Calculated properties

According to GGA-PBEsol, SrIrRhSe6 (P312) has a bulk modulus of 75 GPa.

According to GGA-PBEsol, HfTi2Ga (P4/mmm) has a bulk modulus of 122 GPa.

At the DFT-LDA level, Al2NP (R3m) shows a bulk modulus of 115 GPa.

According to HISS, CuCo2Al3 (P4/mmm) has a bulk modulus of 171 GPa.

According to SevenNet-0 (machine-learned potential), TiW2Sn (Ama2) has a bulk modulus of 231 GPa.

At the MACE-MPA-0 (machine-learned potential) level, Zr4LiCu (Cmmm) shows a bulk modulus of 78 GPa.

According to GGA-PBEsol, TaVIr10 (C2/m) (remark: doubtful: it relaxed to a cell whose proportions differ from the given one's by over 8%) has a bulk modulus of 360 GPa.

According to GGA-PBEsol, NbCr3C4 (Pm-3m) has a bulk modulus of 250 GPa.